Calculated properties

With LAK on r²SCAN geometries, we obtain for an O atom (bonded to 1 Ga and 2 Zn; 3.25 Å from the defect) at an O vacancy holding one H (charge -1; as H on metal; the missing O was bonded to 1 In and 2 Ga; nearest metals Ga at 1.6 Å, In at 2.1 Å, Ga at 2.5 Å, Zn at 3.4 Å and In at 3.5 Å) in amorphous InGaZnO4 of low density (5.53 g/cm³) (remark: such values missed their lab check; a learned potential made the glass; metals trap two of the electrons, and in HSE06 such forms are almost never as stable as charge +1; includes a lasting rearrangement of the glass) a ¹⁷O QCC (C_Q) of 3.90 MHz. Calculations on an O atom (bonded to 1 In and 3 Ga at 1.86 to 2.54 Å) in amorphous In-Ga oxide (In:Ga = 1:5) (defect-free, quenched sample 2) with LAK on r²SCAN geometries (remark: such values missed their lab check; a learned potential made the glass) yield a ¹⁷O QCC (C_Q) of -2.04 MHz. Calculations on an O atom (bonded to 1 Ga and 2 Zn; 3.27 Å from the defect) at an O vacancy holding one H (charge -1; as H on metal; the missing O was bonded to 1 In, 1 Ga and 1 Zn; nearest metals Zn at 1.5 Å, Ga at 1.6 Å, In at 2.4 Å, Ga at 3.1 Å and Zn at 3.3 Å) in amorphous In-Ga-Zn oxide (In:Ga:Zn = 1:3:2) with LAK on r²SCAN geometries (remark: such values missed their lab check; a learned potential made the glass; the structure isn't a minimum in HSE06; metals trap two of the electrons, and in HSE06 such forms are almost never as stable as charge +1; the sign means little, as η is near 1) yield a ¹⁷O QCC (C_Q) of 3.32 MHz. With r²SCAN with semicore states, we obtain for an O atom (bonded to 1 In, 1 Ga and 1 Zn at 1.85 to 2.15 Å) in amorphous In-Ga-Zn-O (In:Ga:Zn = 4:2:3) (defect-free, melt-quenched sample 6) (remark: such values missed their lab check; a learned potential made the glass) a ¹⁷O QCC (C_Q) of 3.79 MHz. Calculations on an O atom (bonded to 2 In and 2 Zn; 2.51 Å from the defect) at interstitial H (charge -1; as H on metal; nearest metals In at 1.8 Å, In at 2.3 Å, Zn at 2.4 Å, Zn at 3.0 Å and Zn at 3.1 Å) in amorphous In-Ga-Zn oxide (In:Ga:Zn = 2:1:1) with r2SCAN meta-GGA (remark: such values missed their lab check; a learned potential made the glass; usually not the lowest form at this charge) yield a ¹⁷O QCC (C_Q) of -1.51 MHz and an electric field gradient asymmetry parameter of 0.83. With LAK on r²SCAN geometries, we obtain for an O atom (bonded to 2 In and 1 Ga at 1.86 to 2.20 Å) in amorphous In-Ga-Zn-O (In:Ga:Zn = 4:1:1) (defect-free, melt-quenched sample 4) (remark: such values missed their lab check; a learned potential made the glass; the sign means little, as η is near 1) a ¹⁷O QCC (C_Q) of -5.08 MHz. With LAK on r²SCAN geometries, we obtain for an O atom (bonded to 1 Ga and 3 Zn; 2.93 Å from the defect) at an O vacancy holding one H (charge +1; as H on metal; the missing O was bonded to 1 In and 3 Zn; nearest metals Zn at 1.9 Å, Zn at 1.9 Å, Zn at 1.9 Å, In at 2.4 Å and Zn at 3.4 Å) in amorphous In-Ga-Zn oxide (In:Ga:Zn = 1:1:4) (remark: such values missed their lab check; a learned potential made the glass) a ¹⁷O QCC (C_Q) of -2.46 MHz. With HSE06 on r²SCAN geometries, we obtain for an O atom (bonded to 3 Ga; 3.18 Å from the defect) at an O vacancy holding two H (charge +2; as one H on metal and a hydroxyl; the missing O was bonded to 1 In and 2 Ga; nearest metals Ga at 1.6 Å, Ga at 2.0 Å, In at 2.6 Å, Ga at 3.2 Å and Ga at 3.3 Å) in amorphous In-Ga-Zn oxide (In:Ga:Zn = 1:4:1) (remark: such values missed their lab check; a learned potential made the glass) a ¹⁷O QCC (C_Q) of 5.32 MHz. With HSE06 on r²SCAN geometries, we obtain for an O atom (bonded to 1 In and 2 Ga; 2.74 Å from the defect) at interstitial H (charge -1; as a hydroxyl; nearest metals In at 2.6 Å, Ga at 2.8 Å, Ga at 2.8 Å, In at 2.9 Å and Ga at 3.0 Å) in amorphous In-Ga oxide (In:Ga = 3:1) (remark: such values missed their lab check; a learned potential made the glass; it may ionize in a larger cell; metals trap two of the electrons, and in HSE06 such forms are almost never as stable as charge +1) a ¹⁷O QCC (C_Q) of -3.97 MHz. With r2SCAN meta-GGA, we obtain for an O atom (bonded to 3 In; to 4 In without the defect; 3.22 Å from the defect) at an O vacancy holding one H (charge +1; as H on metal; the missing O was bonded to 3 In and 1 Ga; nearest metals Ga at 2.0 Å, In at 2.3 Å, In at 2.4 Å, In at 2.5 Å and In at 2.9 Å) in amorphous In-Ga-Zn-O (In:Ga:Zn = 3:1:1) (remark: such values missed their lab check; a learned potential made the glass) a ¹⁷O QCC (C_Q) of -3.83 MHz and an electric field gradient asymmetry parameter of 0.68. With LAK on r²SCAN geometries, we obtain for an O atom (bonded to 1 Ga and 3 Zn; 2.92 Å from the defect) at an O vacancy holding two H (charge 0; as two H on metals; the missing O was bonded to 1 Ga and 3 Zn; nearest metals Zn at 2.0 Å, Zn at 2.1 Å, Ga at 2.6 Å, Zn at 2.8 Å and Zn at 3.3 Å) in amorphous In-Ga-Zn-O (In:Ga:Zn = 1:3:6) (remark: such values missed their lab check; a learned potential made the glass) a ¹⁷O QCC (C_Q) of 3.53 MHz. Calculations on an O atom (bonded to 3 In and 1 Ga; 3.44 Å from the defect) at interstitial H (charge +1; as a hydroxyl; nearest metals Zn at 2.2 Å, Zn at 2.3 Å, Zn at 2.4 Å, In at 2.8 Å and In at 2.9 Å) in amorphous In-Ga-Zn-O (In:Ga:Zn = 5:1:6) with LAK on r²SCAN geometries (remark: such values missed their lab check; a learned potential made the glass) yield a ¹⁷O QCC (C_Q) of 3.26 MHz. Calculations on an O atom (bonded to 1 In and 2 Ga at 1.85 to 2.06 Å) in amorphous In-Ga-Zn-O (In:Ga:Zn = 3:1:2) (defect-free, melt-quenched sample 3) with LAK on r²SCAN geometries (remark: such values missed their lab check; a learned potential made the glass) yield a ¹⁷O QCC (C_Q) of 4.22 MHz. Calculations on an O atom (bonded to 2 In and 1 Ga; 2.96 Å from the defect) at an O vacancy (charge 0; the missing O was bonded to 3 In and 1 Ga; nearest metals In at 1.3 Å, Ga at 2.0 Å, In at 2.4 Å, In at 2.5 Å and Zn at 3.1 Å) in amorphous In-Ga-Zn-O (In:Ga:Zn = 1:2:1) with r2SCAN meta-GGA (remark: such values missed their lab check; a learned potential made the glass) yield a ¹⁷O QCC (C_Q) of 5.77 MHz and an electric field gradient asymmetry parameter of 0.33.